Task: estimate the CAM-B3LYP result for Y3O4Br (space group Cmcm).
Answer: theoretical largest Eg near the Fermi energy 8.908 eV and theoretical E_gap (HOMO-LUMO) 8.908 eV

Q: What does r2SCAN meta-GGA give for the (100) surface of Rh-In-Sn compound Rh2In2Sn (space group P4/mbm) (3.5 Å thick)?
A: The nearest-neighbor distance averaged over all atoms is 2.563 Å, the vertical distance between the film's topmost and bottommost nuclei is 2.521 Å and the min. internuclear distance is 2.464 Å.

Q: What does r2SCAN+D3(BJ)+SOC give for a neutral C vacancy in TiNb5C3 (space group R3) (36-atom cell)?
A: The electronic DOS in a window of about ±0.4 eV centered on the Fermi energy is 0.547 states/eV per atom.

Task: estimate the HSE06 hybrid DFT result for the (110) surface of Y-Ag compound Y5Ag (space group P4/mmm) (5.0 Å thick).
Answer: electronic DOS in a window of about ±0.2 eV centered on the Fermi energy 1.328 states/eV per atom

Task: estimate the WC result for yttrium bismuth telluride (Y3BiTe2) (space group C2/m).
Answer: electronic DOS in a window of about ±0.4 eV centered on the Fermi energy 0.508 states/eV per atom

Task: estimate the HSE06 hybrid DFT result for the (100) surface of Y4NbN5 (space group I4) (11.2 Å film).
Answer: theoretical VBM–CBM gap 0.00 eV

Q: What does vdW-DF3-opt2 give for neutral H at an interstitial site in Ga6NAs4Sb (space group Cm) (36-atom simulation cell, with respect to the elemental phases) (remark: doubtful: it includes the strain energy of another functional's geometry)?
A: The energy of formation is -0.26 eV.

Task: estimate the BEEF-vdW result for the (100) surface of Fe-Co-Ga compound FeCoGa (space group I4mm) (7.1 Å thick).
Answer: work function φ 4.37 eV

Q: What does PET-MAD-S 1.6+D3(BJ) (machine-learned potential) give for potassium sodium yttrium chloride (K2NaYCl6) (space group R-3)?
A: The cell volume per atom is 28.1 Å³/atom.

Q: What does SG4 give for Sr2CoVO6 (space group Fm-3m)?
A: The VRH shear modulus G is 105.3 GPa, the Young's modulus (Voigt–Reuss–Hill average) is 266.8 GPa, the C11 is 307.1 GPa, the C12 is 132.5 GPa, the C44 is 119.4 GPa and the Poisson's ratio (Voigt–Reuss–Hill average) is 0.267.

Q: What does HSE06 hybrid DFT give for Li substituting for Ga (next to 8 Ga and 1 Ge) in Ga8Ge (space group C2/m) (1 in 24) (remark: doubtful)?
A: The substitutional energy is -0.55 eV.

Task: estimate the DFT-LDA result for the neutral Cl vacancy in vanadium chloride (VCl3) (space group P-31m) (24 atoms per supercell).
Answer: total magnetization of the cell 13 μ_B and maximum site-projected spin moment 2.123 μ_B